Calculated properties

HISS predicts that the point defect Ru_{Cd} in zinc-blende CdTe (F-43m) (net spin 4 μB at charge 0 and 3 μB at charge -1) (remark: such values missed their lab check) has a relaxation energy (charge 0, from the geometry of charge -1) of 0.14 eV, a Huang Rhys factor (charge 0, from the geometry of charge -1) of 9.7, an effective phonon energy (charge 0, along the 0/-1 configuration coordinate) of 13 meV, a relaxation energy (charge -1, from the geometry of charge 0) of 0.14 eV, a Huang Rhys factor (charge -1, from the geometry of charge 0) of 9.6 and an effective phonon energy (charge -1, along the 0/-1 configuration coordinate) of 13 meV.
DD-PBE0 on HSE06 geometries gives a nearest-neighbor Mg_{Hf}–Li_{i} pair in monoclinic HfO2 (P21/c) (charge 0, spin 1/2, about C1 symmetry, nucleus: O with 3 Hf at 2.03 to 2.15 Å, 2.83 Å from the atom with the most spin) (remark: this charge is never the stable one) an isotropic ¹⁷O hyperfine coupling a of -5.74 MHz, an axial ¹⁷O hyperfine coupling b (A∥ = a + 2b) of -6.85 MHz, a quadrupole coupling eQVzz/h of ¹⁷O of -1.02 MHz and a net spin on the atom (in its Voronoi cell) of 0.038 electrons.
r2SCAN gives a Ga atom (bonded to 5 O; 2.59 Å from the defect) at interstitial H (charge -1; as a hydroxyl; nearest metals Ga at 2.4 Å, Ga at 2.4 Å, Ga at 2.6 Å, Ga at 2.6 Å and Ga at 2.6 Å) in Ga2O3 in the amorphous state (remark: not checked against measurements; a learned potential made the glass; metals trap two of the electrons; includes a lasting rearrangement of the glass; without the cell's charged background, about 0.2 eV higher per unit of positive charge; with the core hole its sign may differ) an initial-state Ga 1s binding-energy shift (relative to its element's mean in the defect-free film) of 0.14 eV and an initial-state Ga 1s binding-energy shift (relative to the same atom without the defect) of 0.07 eV.
LAK on r2SCAN geometries predicts that a Zn atom (bonded to 4 O at 1.94 to 2.10 Å) in a-InZnO (In:Zn = 1:1) (defect-free, quenched sample 5) (remark: such values missed their lab check; a learned potential made the glass) has a quadrupole coupling C_Q of ⁶⁷Zn of 20.1 MHz.
r2SCAN predicts that a nearest-neighbor Si_{Al}–Y_{Al} pair in wurtzite AlN (P63mc) (in its lowest form at each charge) (remark: not checked against measurements) has a lowest principal value of the elastic dipole (positive if it expands the crystal) (charge 0) of 12.6 eV, a middle principal value of the elastic dipole (positive if it expands the crystal) (charge 0) of 13.0 eV and a highest principal value of the elastic dipole (positive if it expands the crystal) (charge 0) of 17.4 eV.
HISS gives a nearest-neighbor Hf_{Si}–Mg_{Si} pair in beta-Si3N4 (P63/m) (net spin 0 μB at charge 0 and 1 μB at charge -1) (remark: a lower electronic state was found; such values missed their lab check) a relaxation energy (charge 0, from the geometry of charge -1) of 1.98 eV and a relaxation energy (charge -1, from the geometry of charge 0) of 3.90 eV.
r2SCAN predicts that an O atom (bonded to 3 Ga; 2.99 Å from the defect) at an O vacancy (charge 0; the missing O was bonded to 3 Ga; nearest metals Ga at 1.5 Å, Ga at 1.5 Å, Ga at 2.0 Å, Ga at 3.2 Å and Zn at 3.3 Å) in amorphous Ga-Zn oxide (Ga:Zn = 5:1) (remark: not checked against measurements; a learned potential made the glass; with the core hole its sign may differ) has an initial-state O 1s binding-energy shift (relative to its element's mean in the defect-free film) of -0.43 eV and an initial-state O 1s binding-energy shift (relative to the same atom without the defect) of -0.70 eV.
r2SCAN gives a nearest-neighbor N_{i}–N_{i} pair in hexagonal GaN (charge 0, C1 symmetry, atom: one of the defect's two N, with 1 N and 2 Ga as neighbours) an on-site force constant (stiffest axis, with all other atoms held) of 69.9 eV/Å², an on-site force constant (middle axis, with all other atoms held) of 28.6 eV/Å² and an on-site force constant (softest axis, with all other atoms held) of 9.45 eV/Å².
r2SCAN on HSE06 geometries predicts that a nearest-neighbor O_{P}–H_{i} pair in zinc-blende InP (charge +1, spin 1/2, about C3v symmetry, nucleus: In with 4 P at 2.55 to 2.56 Å, 6.19 Å from the atom with the most spin, mean of 3 alike) (remark: this charge is never the stable one; the isotropic part lacks core polarization; in a test radical the isotropic part was over 25% off the all-electron value) has an isotropic ¹¹⁵In hyperfine coupling a of 93.0 MHz and an axial ¹¹⁵In hyperfine coupling b (A∥ = a + 2b) of 6.71 MHz.
r2SCAN predicts that an O atom (bonded to 3 In and 1 Zn; 3.45 Å from the defect) at an O vacancy (charge +2; the missing O was bonded to 2 In and 1 Zn; nearest metals Zn at 1.7 Å, In at 2.5 Å, In at 2.6 Å, In at 3.4 Å and In at 3.5 Å) in amorphous In-Ga-Zn-O (In:Ga:Zn = 10:1:1) (remark: not checked against measurements; a learned potential made the glass; without the cell's charged background, about 0.2 eV higher per unit of positive charge; with the core hole its sign may differ) has an initial-state O 1s binding-energy shift (relative to its element's mean in the defect-free film) of 0.09 eV and an initial-state O 1s binding-energy shift (relative to the same atom without the defect) of -0.03 eV.
HSE06 predicts that the point defect Sn_{Al} in corundum (Al2O3) (net spin 0 μB at charge +1 and 1 μB at charge 0) (remark: one charge is never the lowest (negative U)) has a transition level above valence band (+1/0) of 5.95 eV and a transition level below conduction band (+1/0) of 2.16 eV.
PBEsol predicts that the band of the antisymmetric C-H stretch of CH3 bonded to N (mixed with the antisymmetric C-H stretch of CH3 bonded to C; the higher in wavenumber of 2 such; 2 modes per cell) at the reacting site before the step (O)2Hf(NEtMe)2* + H2O → (O)2Hf(NEtMe)(OH)* + HNEtMe (earlier: Hf(NEtMe)4 binds at O-H and loses NEtMe as HNEtMe, then the grafted group loses NEtMe as HNEtMe to another O-H) on a-SiO2 with 4.1 surface OH sites per nm² (1.5 nm² cell) (remark: not checked against measurements; one small patch, and a learned potential made the glass; rough, from few k-points) has an infrared intensity (per cell, summed over both in-plane directions) of 34 km/mol.
G0W0@ωB97X-D3(BJ)//ωB97X-D3(BJ) predicts that gaseous GaMe2(StBu) (name: (tert-butanethiolato)dimethylgallium) has a binding energy of occupied level 1 (counted from the highest, with levels of like energy grouped) of 8.8 eV.
harmonic transition-state theory on RPBE//rev-vdW-DF2 predicts that the reaction W(C6H6)2* → W(cyclo[CCHCHCHCHCH])(C6H6)* + H* on W(110) has a log10 of the forward rate constant in s⁻¹ (200 °C) of 7.0, a log10 of the forward rate constant in s⁻¹ (300 °C) of 7.9, a log10 of the forward rate constant in s⁻¹ (400 °C) of 8.6 and a log10 of the reaction probability per collision from the gas (300 °C) of -7.6.
rev-vdW-DF2 predicts that the sublimation Cu3(C4H2F3N2)3(s) → Cu3(C4H2F3N2)3(g) (C4H2F3N2 has SMILES FC(F)(F)c1cc[n-]n1) (molecular crystal, space group P21/c, 8 formula units per primitive cell) (remark: this method missed its lab check on differences between like compounds; this functional's sublimation energies depend on the pseudopotentials) has a static sublimation energy (no vibrations) of 157.8 kJ/mol, a sublimation enthalpy at 298 K (estimated as the static energy minus 2RT) of 152.9 kJ/mol, an energy to separate the crystal into unrelaxed molecules of 164.2 kJ/mol and an energy change of a free molecule on relaxing from its shape in the crystal of -6.4 kJ/mol.
PBE0-D3(BJ)/SMD//B3LYP-D4 gives the aqueous reaction H2O + Si(OH)3(Si(OH)3) → SiH(OH)3 + Si(OH)4 (undissociated molecules at 1 mol/L in pure water, no explicit solvent) (remark: checked against only a few measurements) a Gibbs energy of reaction at 25 °C of -124.2 kJ/mol.
r2SCAN on HSE06 geometries gives C on O's site in hexagonal La2O3 (P-3m1) (charge 0, spin 1, on the O site with 6 La at a mean 2.73 Å, about C2h symmetry, nucleus: La with 6 O at 2.34 to 2.74 Å and 1 C at 2.80 Å, 2.8 Å from the atom with the most spin, mean of 2 alike) (remark: the isotropic part lacks core polarization) an isotropic ¹³⁹La hyperfine coupling a of 11.6 MHz and an axial ¹³⁹La hyperfine coupling b (A∥ = a + 2b) of 7.79 MHz.
HSE06 gives the point defect Pd_{i} in ordered Ga0.25Al0.75P (P-43m) (an ordered alloy) a distance from the Pd atom to its nearest neighbour, Al (charge +1) of 2.51 Å.
rev-vdW-DF2 gives the reaction PH2* → PH* + H* on Si-terminated Mo5Si3(110) (remark: this method missed its lab check; the barrier may be too low, as DFT didn't follow the whole path) an activation barrier from the adsorbed reactant of 0.99 eV.
r2SCAN predicts that an O atom (bonded to 1 In, 1 Ga and 1 Zn; 3.18 Å from the defect) at an O vacancy holding one H (charge -1; as H on metal; the missing O was bonded to 1 Ga and 2 Zn; nearest metals Zn at 1.6 Å, Ga at 1.6 Å, Zn at 2.6 Å, Zn at 2.7 Å and Zn at 3.4 Å) in amorphous In-Ga-Zn-O (In:Ga:Zn = 2:1:1) (remark: such values missed their lab check; a learned potential made the glass; it may ionize in a larger cell; metals trap two of the electrons, and in HSE06 such forms are almost never as stable as charge +1) has a quadrupole coupling C_Q of ¹⁷O of 4.29 MHz and a field-gradient asymmetry η of 0.43.
HSE06 on r2SCAN+rVV10 geometries predicts that polar orthorhombic (Pca21) Hf0.5Zr0.5O2 with Ga on 3.12% of the cation sites and P on 3.12% of the cation sites (stress-free, one quasi-random Hf15Zr15GaPO64 cell) (remark: not checked against measurements) has a calculated band gap (counting any defect levels) of 5.53 eV.
r2SCAN gives an In atom (neighbours O at 2.07, 2.11, 2.21, 2.21 and 2.29 Å; nearest metal Zn at 3.32 Å; 5.21 Å from the defect) at an O vacancy holding one H (charge 0; as H on metal; the missing O was bonded to 2 In, 1 Ga and 1 Zn; nearest metals Zn at 1.9 Å, Ga at 2.0 Å, In at 2.5 Å, In at 3.0 Å and In at 3.6 Å) in amorphous In-Ga-Zn-O (In:Ga:Zn = 3:2:1) (remark: a learned potential made the glass; it may ionize in a larger cell; this form is never the stable one in HSE06) a net s spin on the atom (in its PAW sphere) of 0.018 electrons, a net p spin on the atom (in its PAW sphere) of 0.006 electrons and a net d spin on the atom (in its PAW sphere) of 0.000 electrons.
HSE06 predicts that In_ad on free-standing ML GaS (remark: not checked against measurements) has a formation energy when neutral (from solid In) of 1.79 eV.
r2SCAN gives Ru substituting for W at the (114)[1-10] symmetric tilt grain boundary in C11b WSi2 (substituting on the most open W site, one solute atom per 0.82 nm²) (remark: not checked against measurements) a segregation energy from a substitutional site in bulk WSi2 (negative if bound) of -0.87 eV.
LC-ωPBE-D3(BJ)/SMD//B3LYP-D4 with no outer waters gives the aqueous half-reaction [PtCl(OH)4(H2O)]⁻ + 2 H⁺ + 2 e⁻ ⇌ [PtCl(OH)2(H2O)]⁻ + 2 H2O (remark: the same calculation in ωB97M-V/SMD missed its lab check; the method's mean absolute error on like measurements is 0.44 V) a standard reduction potential vs SHE of 1.05 V.
r2SCAN-D4/SMD//B3LYP-D4 predicts that the aqueous reaction H3PO4 + Ge(OH)3(NHGeF3) → P(O)(OH)2(OGeF3) + Ge(OH)3(NH2) (undissociated molecules at 1 mol/L in pure water, no explicit solvent) (remark: checked against only a few measurements) has a Gibbs energy of reaction at 25 °C of 18.0 kJ/mol.
PBEsol with spin–orbit coupling + Landauer transport predicts that Ru at the grain boundary of a Σ3 (112)[1-10] symmetric tilt bicrystal of fcc Ir (substituting for Ir, 2.76 solute atoms per nm²) (remark: the same calculation in r2SCAN missed its lab check on pure metals' clean boundaries; the solute hardly binds there; the solute's site lies off the boundary plane; may not be converged) has a specific resistance added to the clean boundary's of 0.026 fΩ m², a specific resistance of 0.628 fΩ m², a mean electron reflection probability of 54.4 % and a Landauer conductance per area of 0.8661 ×10¹⁵ S/m².
r2SCAN+rVV10 with HSE06 band edges predicts that the point defect Pd_{Al} in ordered AlSb0.5As0.5 (P-4m2) (an ordered alloy) has a highest stable charge of 1 e and a lowest stable charge of -1 e.
r2SCAN with HSE06 band edges predicts that the point defect Au_{i} in zircon-type ZrSiO4 (remark: a lower state may be missing; the guest may have taken a host atom's site; the carriers may be the host's own) has a zero phonon line (hole capture at charge -1) of 3.97 eV, a relaxation energy (hole capture at charge -1) of 2.09 eV and an emission width at 300 K (hole capture at charge -1) of 0.83 eV.
PBEsol gives substitutional Ru on the Au site at the 1/2⟨110⟩ 60° dislocation in Au (Fm-3m) (Burgers vector 1/2⟨110⟩, line along ⟨110⟩, glide plane (111), one defect per 8.7 Å of line) a distance from Ru to its nearest atom (at the core) of 2.73 Å, a Löwdin charge of Ru (at the core) of -0.23 e, a distance of its best site from the core's centre of 5.8 Å and an excess Voronoi volume of its best site in the clean core of -1.2 %.
HSE06 gives an O atom (bonded to 4 Hf at 2.05 to 2.80 Å; 3.6 Å from the defect's centre; 3.4 Å into the amorphous HfO2 from the interface) at an O vacancy with added 2 F (charge 0; 0.2 Å into the amorphous HfO2 from the interface) in a stack of amorphous HfO2 on amorphous InGa3Zn2O8 (remark: one small model of the interface; includes a wider rearrangement of the stack; a lower structure may be missing) an intrinsic-atomic-orbital (IAO) charge of O (ground state) of -0.78 e.
harmonic transition-state theory on r2SCAN+rVV10//rev-vdW-DF2 predicts that the reaction Ni(iPr-dad)2* → Ni(CH3CH(CH3)NCHCHNC(CH3)CH3)(iPr-dad)* + H* on Ni/Si-terminated NiSi(111) precovered with 3.9 CH3 per nm² (1.54 nm² cell, iPr-dad: 1,4-diisopropyl-1,4-diazabutadiene) (remark: the same calculation in rev-vdW-DF2 missed its lab check on clean surfaces' barriers; may be too fast, as any rise to the separated fragments isn't counted) has a log10 of the forward rate constant in s⁻¹ (200 °C) of 10.9, a log10 of the forward rate constant in s⁻¹ (300 °C) of 11.0 and a log10 of the forward rate constant in s⁻¹ (400 °C) of 11.1.